DFT results

LDA run on Zr2N [P-3m1] (remark: doubtful: it includes the strain energy of another functional's geometry) finished: energy per atom referenced to the P42/mnm structure = 65.77 meV/atom
MS-B86bl run on wurtzite BeO [P63mc] finished: energy per atom referenced to the P42/mnm structure = -11.94 meV/atom